Computed values

When fcc Al Σ3(112)[1-10] symmetrical tilt grain boundary with Ti solute (substituting for Al 3.1 Å from the boundary plane, one solute atom per 0.78 nm²) is calculated with DFT-r2SCAN (remark: this method missed its lab check; may depend on the cell's size), the segregation energy from a substitutional site in bulk Al (negative if bound) is -0.19 eV.
When CF3COOH adsorbed on bare Ge(100), with buckled dimers (p(2×2)) (coverage 0.78 per nm², intact) is calculated with r2SCAN+rVV10 (remark: this method missed its lab check), the adsorption energy (negative if bound) is -0.96 eV.
We ran r2SCAN+rVV10 on Ru adatom on free-standing O-doped 1H-MoSe2 monolayer (one upper-face Se replaced by O) (at the transition state for passing through) and found that its height above the sheet's mid-plane is 0.91 Å, its Bader charge of Ru is 0.34 e, its Hirshfeld moment of Ru is 0.00 μB, its net spin moment is 0 μB, its shortest Ru-O distance is 1.95 Å and its shortest Ru-Mo distance is 2.25 Å.
We ran DFT-r2SCAN on an O atom (bonded to 1 In and 2 Ga; 3.93 Å from the defect) at interstitial H (charge -1; as a hydroxyl; nearest metals Ga at 2.4 Å, In at 2.5 Å, Zn at 2.7 Å, In at 2.9 Å and In at 3.0 Å) in low-density amorphous structure of InGaZnO4 at 4.75 grams per cubic centimetre (remark: such values missed their lab check; a learned potential made the glass; metals trap two of the electrons, and in HSE06 such forms are almost never as stable as charge +1) and found that its quadrupole coupling C_Q of ¹⁷O is 5.40 MHz and its field-gradient asymmetry η is 0.25.
When an O atom (bonded to 4 Hf at 2.04 to 2.83 Å; 2.6 Å from the defect's centre; 4.5 Å into the amorphous HfO2 from the electrode's outer plane) at an O vacancy (4.3 Å into the amorphous HfO2 from the electrode's outer plane) in a stack of TiN(001)/a-HfO2/TiN(001) MIM structure is calculated with r2SCAN ΔSCF (remark: atoms' shifts narrowly missed their lab check; one small model of the interface; the stack has a lower, rebuilt form; the oxide's binding energies are probably too high), the core-level O 1s binding energy (from the Fermi level, calibrated to one measured line) is 531.22 eV.
We ran transition-state theory on rev-vdW-DF2//r2SCAN+rVV10 on the reaction O-H* + SiPh(OMe)3 → O-SiPh(OMe)2* + MeOH (SiPh(OMe)3 = trimethoxy(phenyl)silane) on amorphous Al2O3 with 7.2 OH per 100 Å² of surface (2.22 nm² cell, gas at 10 Pa) (remark: this method missed its lab check on sticking probabilities; a higher saddle may lie on the way; a lower path may exist; an unconfirmed saddle; one patch of a glass that a learned potential made; the saddle may be that of another motion; the slab has a lower form; with estimated vibrations) and found that its Arrhenius activation energy of the reaction from the adsorbed state (250 °C) is 0.45 eV, its log10 of the rate constant of the reaction from the adsorbed state in s⁻¹ (250 °C) is 8.8, its log10 of the reverse rate constant in s⁻¹ (250 °C) is 8.1 and its log10 of the reaction probability per collision (250 °C) is -0.1.
When the gas-phase protolysis MoCl4 + HCOOH → Mo(HCOO)Cl3 + HCl is calculated with transition-state theory with Eckart tunneling on ωB97M-V//ωB97X-D3(BJ) (remark: this method missed its lab check on rates), the log10 of the rate constant in cm³ molecule⁻¹ s⁻¹ (100 °C, high-pressure limit) is -16.5, the log10 of the rate constant in cm³ molecule⁻¹ s⁻¹ (200 °C, high-pressure limit) is -15.8, the log10 of the rate constant in cm³ molecule⁻¹ s⁻¹ (300 °C, high-pressure limit) is -15.4 and the log10 of the rate constant in cm³ molecule⁻¹ s⁻¹ (400 °C, high-pressure limit) is -15.0.
We ran DFT-r2SCAN on Ga-site Sb in monoclinic gallium oxide (on the 4i site with 6 O neighbours at a mean 2.00 Å) and found that its unpaired electrons (charge +2) is 0.0, its unpaired electrons (charge +1) is 1 and its unpaired electrons (charge 0) is 0.0.
When the reaction O-H* + Ru(cymene)(chd) → O-Ru(chd)(cymene·H)* (Ru(cymene)(chd) = (1,3-cyclohexadiene)(p-cymene)ruthenium) on amorphous WO3 with 4.1 OH per nm² (a model of tungsten's native oxide) (1.46 nm² cell) is calculated with r2SCAN+rVV10 (remark: one patch of a glass that a learned potential made), the length of the new H-C bond in the product is 1.09 Å and the length of the new Ru-O bond in the product is 2.12 Å.
We ran rev-vdW-DF2//r2SCAN+rVV10 on the reaction O-SiH2(NHtBu)* + H → O-SiH2* + tBuNH2 (ligand's removal by a hydrogen atom; following O-H* + SiH2(NHtBu)2 → O-SiH2(NHtBu)* + tBuNH2; the grafted Si is bonded to one O of the surface) on low-cristobalite SiO2(101) with 4.9 single silanol groups per square nanometre (1.63 nm² cell) (remark: not checked against measurements; the saddle covers only part of the step) and found that its activation barrier (from the adsorbed state) is 0.23 eV, its transition-state energy (relative to the separated reactants) is 0.16 eV, its reverse barrier (from the adsorbed products) is 0.12 eV and its overall barrier (largest rise from any state to a later one, desorption included) is 0.43 eV.
We ran DFT-r2SCAN on a substitutional Te atom neighboring N at an interstitial site in silicon (charge +1, Cs symmetry, atom: the defect's N, with 3 Si as neighbours) and found that its on-site force constant (stiffest axis, with all other atoms held) is 46.1 eV/Å², its on-site force constant (middle axis, with all other atoms held) is 17.2 eV/Å² and its on-site force constant (softest axis, with all other atoms held) is 3.18 eV/Å².
When the reaction O(surface) + Cl2(g) → 2 Cl(surface) + 1/2 O2(g) on initially bare (110)-oriented rutile TiO2 after replacement of 5.2 × 10¹⁴ O atoms/cm² with 2 Cl per atom removed (1.15 nm² cell) is calculated with r2SCAN+rVV10 (remark: not checked against measurements; a rebuilt layer, which a real surface needn't reach; sensitive to the slab's thickness), the mean reaction energy (from zero up to this coverage) is -0.08 eV.
We ran DFT-r2SCAN on interstitial C at the metastable form of the coincidence interface of NiAl(110) with N-terminated wurtzite AlN(000-1) (one solute atom per 0.93 nm², matched at 8:11 surface cells, rotated by 12.4°, AlN strained by 3.7% and -2.7%) (remark: not checked against measurements; an idealized interface, with no sites tried inside the AlN; the clean interface may be only metastable; the conductor would break within itself first; the fracture surfaces are metastable) and found that its free-surface segregation energy from an interstitial site in bulk NiAl (negative if bound) (solute on the NiAl fracture surface) is -2.23 eV.
We ran DFT-PBEsol on tungsten solute at the Σ3[1-10](112) symmetrical tilt grain boundary in body-centered cubic molybdenum (one solute atom per 0.73 nm²) (remark: the same calculation in r2SCAN missed its lab check) and found that its segregation energy from a substitutional site in bulk Mo (negative if bound) (most stable site) is 0.01 eV.
When a surface O atom (bonded to 3 Zn, and to Zn of the adsorbate; level with the adsorbate-free surface's top heavy atom) beside the adsorbed product of the step O-ZnEt* + O3 → O-Zn(CH2CH2-OOOH)* (earlier: ZnEt2 binds at O-H and loses Et as C2H6) on hydroxyl-covered wurtzite-type ZnO(0001) bearing 5.6 bridge-bonded OH groups per square nanometer (coverage 0.92 per nm²) is calculated with r2SCAN ΔSCF on r2SCAN+rVV10 geometries (remark: its lab check passed, but had no case like this; the slab has an unscreened polarization field; the product may have lower forms), the final-state (screening) part of the O 1s shift (relative to the substrate's own line) is -0.08 eV.
We ran PBEsol on r2SCAN+rVV10 geometries on a free-standing (111) film of 5 cation layers cut from monoclinic (P21/c) ZrO2 (with 1 H2O taken up on each face per 49 Å² cell) (remark: not checked against measurements; sensitive to the arrangement of H) and found that its magnitude of the difference between its faces' vacuum levels is 0.00 eV.